Relaxed structures from a DFT study of a free-standing (100) film of 8 cation layers cut from tetragonal (P42/nmc) ZrO2; indexed on a 3.6 × 3.6 × 5.2 Å cell, with 3 × (O replaced by NH) on each face per 37 Å² cell

They can include metastable forms, forms that only their symmetry keeps from distorting, and reference structures, such as a clean host or a free molecule. Many lattices were held, and may come from another functional. Learned potentials proposed many of the starting structures, and made any amorphous part.

A film (6 H, 6 N, 26 O and 16 Zr atoms), relaxed in r2SCAN+rVV10:
54
Lattice="5.2038 0 0 0 7.1895 0 0 0 30.7" pbc="T T F"
H 3.156 1.655 6.983
H 0.549 5.224 7.837
N 3.505 1.684 7.943
H 4.524 1.704 7.869
N 1.261 5.22 8.565
O 3.738 5.3 8.911
O 1.262 1.738 9.127
Zr 2.498 3.5 9.121
Zr 2.574 7.057 9.155
O 4.05 3.234 10.431
Zr 5.124 5.313 10.405
N 3.987 0.11 10.647
O 1.369 6.826 10.794
Zr 0.236 1.662 10.918
O 1.468 3.793 10.897
O 1.781 1.645 12.278
O 4.31 5.079 12.33
Zr 2.912 7.13 12.519
Zr 2.804 3.537 12.626
O 4.288 1.954 12.743
O 1.845 5.433 13.003
O 1.425 3.297 14.219
Zr 0.235 5.375 14.249
O 4.177 6.998 14.155
O 1.451 0.217 14.605
Zr 0.016 1.721 14.602
O 4 3.781 14.592
O 3.797 1.613 16.108
Zr 2.577 3.672 16.098
O 1.143 5.177 16.095
Zr 2.359 0.018 16.45
O 1.168 2.097 16.48
O 3.62 5.584 16.546
O 0.749 7.15 17.697
O 3.512 3.439 17.957
Zr 4.995 1.856 18.075
Zr 4.887 5.453 18.18
O 3.489 0.315 18.37
O 0.816 3.749 18.421
O 1.129 1.602 19.803
Zr 2.36 3.732 19.781
O 1.228 5.757 19.906
N 3.814 5.283 20.053
Zr 2.677 0.081 20.295
O 3.751 2.161 20.268
Zr 0.022 5.527 21.545
Zr 0.098 1.895 21.579
O 1.335 3.656 21.573
O 4.062 0.095 21.789
N 1.335 0.174 22.135
H 3.277 3.691 22.834
N 4.296 3.71 22.758
H 2.048 0.171 22.862
H 4.646 3.74 23.717
